First-principles data

formula, space group, case, lab value, method, remark, static dielectric constant
PbZnTe2, P-4m2, -, -, PBEsol+U, -, 14.1
HfSiC₂, P6₃mc, "(10-10) biaxial strain, ε = +0.5%", -, DFT-PBEsol, doubtful, 19.1
α-AlF₃, -, sheared by +0.75% between the [1-100] and [11-20] axes, unstrained AlF3 (R-3c): static permittivity = 6, DFT-PBEsol, -, 4.8
rock salt SrSe, Fm-3m, uniaxial strain ε = -1.2% along [001], unstrained SrSe (Fm-3m): static permittivity = 8.5, DFT-PBEsol, -, 11.3
C₃Si, P-4m2, "(001) biaxial strain, ε = +2%", -, RPBE, -, 8.8
RbYS₂, R-3m, -, -, DFT-PBEsol, -, 12.0
Sr₂ZrSnO₆, I4/m, "uniaxial [001] strain of +1.6%, laterally clamped", -, DFT-PBEsol, -, 27.5
Al₃P₂As, Imm2, "(001) biaxial strain, ε = +1.6%", -, DFT (LDA), -, 10.9
ordered Mg₀.₅Zn₀.₅O, R3m, "(0001) biaxial strain, ε = +0.5%", -, DFT-PBE, -, 7.9
GaAlO₃, R32, -, -, DFT-PBEsol, -, 12.7
t-HfO₂, -, -, HfO2 (phase not stated): static permittivity = 25 (bulk value), DFT (LDA), -, 45.4
natroxalate (NaCO₂), -, uniaxial strain ε = +1% along [010], -, DFT-PBEsol, -, 5.8
Al2PAs, Cm, on the lattice of Ga2PAs, -, DFT-PBE, -, 11.0
LiAlH₄, P-43m, "(110) biaxial strain, ε = +1.5%", -, DFT-PBEsol, -, 12.4
InAl₂N₃, P3m1, "(0001) biaxial strain, ε = -4.5%", -, DFT-PBEsol, doubtful, 9.8
BaTiO₃, Amm2, uniaxial strain ε = +2% along [010], "unstrained BaTiO3 (orthorhombic, Amm2): static permittivity = 800 (213 to 268 K, approximate, below 1e8 Hz)", DFT-PBE, -, 58.6